Simulation summary

| Crystal | System | Method | Remark | Result |
|---|---|---|---|---|
| ZB GaN containing 16.7% zinc and 16.7% germanium (cation basis) | zero pressure, one Ga32Zn8Ge8N48 SQS | r2SCAN+rVV10 | - | cell volume divided by the number of cation sites 22.68 Å3 |
| B3 AlAs | pair made of aluminum-site silicon and arsenic-site oxygen (Si_Al–O_As), charge 0, atom: Al with 1 O at 1.89 Å and 3 As at 2.46 to 2.52 Å, 1.9 Å from the defect | r2SCAN ΔSCF | such values missed their lab check, which had only other elements; one k-point can split like atoms by about 0.3 eV | Al 2p core-electron binding energy shift (ΔCEBE) relative to the pristine lattice 0.84 eV; initial-state contribution to the Al 2p core-level shift relative to the perfect crystal 0.69 eV; core-hole screening component of the aluminum 2p XPS chemical shift vs. the defect-free crystal 0.15 eV |
| Pca2_1 ZrO2 (111) slab in vacuum (6 cation layers) | polar axis c, 1 OH⁻ on the positive face and 1 H⁺ on the negative face, with 2 Al for Zr and 1 O vacancy per 46 Å² cell, dopants in the outermost cation layer at the negative face | one-shot HSE06 on r2SCAN+rVV10 orbitals and geometries | the same calculation in r2SCAN+rVV10 missed its lab check; includes a lasting rearrangement of the host | E_seg (referenced to the film center, negative if favorable) -0.651 eV per Al |
| decomposition of adsorbed CH3C to adsorbed CH3 and adsorbed atomic carbon on Si/Ti-terminated Ti5Si3(0001) | - | harmonic transition-state theory on r2SCAN+rVV10//rev-vdW-DF2 | the same calculation in rev-vdW-DF2 missed its lab check on barriers; run without spin, with rev-vdW-DF2's change with spin added; the program warned about an electronic state; the barrier may be far too high, as the top wasn't joined to the reactant; no saddle, as the path falls straight to the products | log10 of the forward rate constant in s⁻¹ at 200 °C 2.3; log10 of the forward rate constant in s⁻¹ at 300 °C 4.0; log10 of the forward rate constant in s⁻¹ at 400 °C 5.2 |
| aqueous hydrolysis of the Si–O bond in the Sn silicate model cluster Si(OH)3-OSn(OH)3 with the assistance of H3PO4 | 1 M etchant, 3 more waters treated explicitly, associative channel | PBE0-D3(BJ)/SMD//B3LYP-D4 | this method missed its lab check; the change with temperature is unreliable; the metal has fewer neighbors than in many solids, so may react far more easily than its film; the metal may hold too few waters; forms with a further bridge, which can be much lower, were left out | common logarithm of the transition-state theory (TST) rate per bond per second in 1 molar etchant at 80 °C 1.1; common logarithm of the transition-state theory (TST) rate per bond per second in 1 molar etchant at 160 °C 3.1 |
| reaction Zr(CH3)(Cp)* → Zr(Cp)* + CH3* on Al-terminated D023-ZrAl3(110) | - | RPBE//rev-vdW-DF2 | - | Ea from the adsorbed reactant 0.38 eV |
| reaction Rh(C2H4)2(acac)* → Rh(C2H4)2* + acac* on Rh(111) precovered with 5.1 C2H5 per nm² | 1.57 nm² cell, acac: acetylacetonate | optB88-vdW//rev-vdW-DF2 | the same calculation in rev-vdW-DF2 missed its lab check on clean surfaces' barriers; DFT didn't follow the whole path | Ea from the adsorbed reactant 2.83 eV; apparent activation barrier, referenced to the gas-phase reactant 1.87 eV |
| interstitial O near the interface of SiO2 on the polar faces of GaN | defect 0.1 Å deep in GaN from interface 1, gallium face (0001) in contact with SiO2, attached to 2 Si when its charge is 0 and 2 Ga when it is -2 | HSE06 | one site in one model; the defect moves or rebonds away from this site | total spin magnetization in charge state 0 0.00 Bohr magnetons; nearest-neighbor distance of the O atom, to Si, charge state 0 1.626 angstrom; intrinsic atomic orbital (IAO) partial charge of O in charge state 0 -0.93 e |